{"formula": "Fe on Si's site near the interface of pseudomorphic Si0.75Ge0.25 on Si(001)", "case": "2.1 Å into the Si0.75Ge0.25 from interface 1, at a site bonded to 4 Si", "xc": "HSE06", "remark": "one site in one model", "vertical charge transition level above the Si₀.₇₅Ge₀.₂₅ VBM (charge -2 → -1) [eV]": 0.84, "Franck-Condon shift in the final state of the -2 → -1 charge transition [eV]": 0.04, "total mass-weighted displacement, -1/-2 [amu^½ Å]": 0.6}